DFT results

monoclinic HfO2 (space group P21/c), interstitial Cu, charge +1
functional: PBEsol
distance from Cu to O (the nearest O): 1.89 Å
stretching force constant between Cu and O (the nearest O): 10.5 eV/Å²
distance from Cu to O (the 2nd nearest O): 1.95 Å
stretching force constant between Cu and O (the 2nd nearest O): 6.7 eV/Å²
distance from Cu to O (the 3rd nearest O): 1.97 Å
stretching force constant between Cu and O (the 3rd nearest O): 6.9 eV/Å²